DFT results

DFT (PBEsol) predicts that Ga2Al2N3Sb [Pm] (-2.25% biaxial strain in the (001) plane) has an electronic density of states near the Fermi level (within about 0.2 eV) of 0.090 states/eV per atom, a total energy per atom referenced to zero strain of 12.17 meV per atom and a ⟨σ_∥⟩ (tension positive) of -6.020 GPa.

DFT (PBEsol) gives orthorhombic NaLiCu₂Se₂ [No. 71] ((001) plane strained biaxially by -2%) a calculated bandgap energy of 0.74 eV.

SevenNet-0 (machine-learned potential) predicts that monoclinic HfVO₄ [No. 7] (remark: without LO-TO splitting) has a highest phonon wavenumber at q = 0 (without LO–TO splitting) of 687 cm⁻¹.

MACE-MPA-0 (machine-learned potential) predicts that tetragonal MoNbN₂ [No. 123] has a minimum optical phonon frequency ω_min at the Γ point (imaginary modes negative) of -252.1 cm⁻¹.

DFT (PBE) predicts that monoclinic TaNbO₅ [No. 6] (remark: doubtful) has a reciprocal of the direction-averaged inverse hole effective mass of 2.114 mₑ.

PET-MAD-S 1.6 (machine-learned potential) gives trigonal Cd₅HgSe₂Te₄ [No. 156] an elastic modulus C44 of 8.25 GPa, a Voigt-Reuss-Hill Poisson ratio ν_VRH of 0.378, an isotropic aggregate V_P of 3.019 km/s, an aggregate shear-wave velocity V_S of 1.337 km/s and a Θ_D (elastic) of 139.9 K.

MACE-MPA-0 (machine-learned potential) predicts that Ti2WNiSi4 [Pm] has an atomic volume of 13.8 Å3/atom.

TPSS gives orthorhombic TiNbWN₃ [No. 44] an electronic density of states near the Fermi level (within about 0.2 eV) of 0.487 states/eV per atom.